InGaZnO<sub>4</sub> (amorphous), O atom (neighbours Zn at 1.89 Å (which has 4 O), Zn at 1.94 Å (3 O), In at 2.05 Å (4 O), Zn at 2.33 Å (5 O); 3.89 Å from the defect) at an O vacancy holding one H (charge -1; as H on metal; the missing O was bonded to 1 In and 3 Zn; nearest metals In at 1.4 Å, Zn at 2.2 Å, Zn at 2.4 Å, Zn at 3.0 Å and In at 3.2 Å)
functional: HSE06 ΔSCF on r2SCAN geometries
remark: not checked against measurements; a learned potential made the glass; metals trap two of the electrons, and in HSE06 such forms are almost never as stable as charge +1; includes a lasting rearrangement of the glass; without the cell's charged background, about 0.2 eV higher per unit of positive charge
ΔE<sub>B</sub>(O 1s) with respect to the pristine-film O average: -0.84 eV